{"compound": "monoclinic Cu2Si2As3P", "space_group": "#5", "system": "temp. 300 K", "method": "r²SCAN", "median free path ℓ of the phonons that carry heat [nm]": 98, "κ-weighted median phonon speed [km s⁻¹]": 2.4, "median phonon scattering time for heat-carrying modes [ps]": 33}
{"compound": "chalcopyrite silver aluminum selenide", "system": "temp. 300 K", "method": "r²SCAN", "third- to second-order force ratio F3/F2 in percent at classical thermal displacements": 22, "four-phonon scattering as a percentage of all scattering of heat-carrying phonons": 35, "100 × κC/(κP + κC)": 15}